Simulation summary

[GGA-PBEsol] Zn2Sn2SbP3 (space group C2): E_form = -0.12 eV per atom
[HISS] ordered Ga₀.₇₅Al₀.₂₅As (space group Amm2): calculated energy gap = 2.04 eV [expt.: Ga0.75Al0.25As (alloy, F-43m): band gap = 1.81 eV (film, 300 K, direct, reflectivity)]
[LDA] InAlSe₃ (space group Cc): softest optical mode frequency at q = 0 (negative if unstable) = 47.80 cm^-1
[PBE0] YLu₃S₈ (space group P1), cell parameters taken from YSc₃S₈: calculated energy gap = 3.27 eV
[r²SCAN] RbMgZnBO₃Br₂ (space group R3): static k value = 4.4
[r²SCAN] NbAl (space group Cmmm): V/N = 16.6 Å³ per atom
[r2SCAN+D3(BJ)-ATM] ordered AgCl₀.₇₅Br₀.₂₅ (space group I4̄2m): V/N = 27.3 Å³ per atom
[HSE] Sr2Au (space group Fm-3m): calculated energy gap = 0.00 eV
[r²SCAN] Sr4GeS5 (space group I4), at 4 GPa (remark: without LO-TO splitting): highest-frequency Γ mode without LO–TO splitting = 269 cm^-1
[r²SCAN] 2H-gallium phosphide, ε_biax = +3% in the (112̄0) plane: strain perpendicular to the (112̄0) plane = -1.275 %
[SCAN] CuAl (space group P6/mmm): density of electronic states g(E) within roughly 0.2 eV on either side of the Fermi level = 0.263 states/eV per atom
[WC] ZrCoAs (space group F4̄3m), ε_biax = +2.4% in the (001) plane: calculated direct band gap = 1.758 eV
[GGA-PBEsol] Cs₂YSbTe₄ (space group P2/m): V/N = 38.1 Å³ per atom
[PET-MAD-S 1.6+D3(BJ) (machine-learned potential)] ZrSn₃S₇Se (space group P3m1), under +2.25% shear between [112̄0] and [11̄00]: E_strained − E_unstrained = 1.676 meV/atom, shearing stress (τ) = 1.020 GPa
[r²SCAN] calcium oxide, ε_biax = +0.8% in the (111) plane: E_strained − E_unstrained = 1.346 meV/atom, average in-plane stress (σ_xx + σ_yy)/2 (tensile > 0) = 1.941 GPa
[LDA] Nb₂Pb (space group I4/mmm): density of electronic states g(E) within roughly 0.2 eV on either side of the Fermi level = 0.463 states/eV per atom, avg. Fermi velocity v_F = 4.546 10⁵ m/s, Voigt–Reuss–Hill shear modulus = 81.39 GPa, VRH-averaged elastic modulus E = 209.1 GPa, elastic stiffness coefficient c11 = 251.3 GPa, elastic stiffness coefficient c12 = 127.9 GPa